Simulation summary

DFT-PBEsol run on Mn3Pd4In (space group I4/mmm), under an applied pressure of 8 GPa (remark: not the ground state) finished: net magnetic moment = 1.58 μB per atom